Simulation summary

Compound & Space group & Case & Functional & Result \\
\hline
tetragonal Dy$_2$NiSb$_4$ & P-4m2, No. 115 & - & r2SCAN+rVV10, quasi-harmonic to first order & mean linear thermal expansion at 300 K by r2SCAN 11.3 10⁻⁶/K; mean linear thermal expansion from 300 to 1000 K by r2SCAN 11.6 10⁻⁶/K; mean Grüneisen parameter at 300 K by r2SCAN 1.59; thermal pressure coefficient at 300 K by r2SCAN 2.64 MPa/K \\
rhombohedral Nb$_2$VC$_2$ & R-3m, No. 166 & spin-unpolarized & r2SCAN & density 7.20 g/cm³; cohesive energy 7.11 eV/atom; states at Fermi level 0.378 per eV per atom \\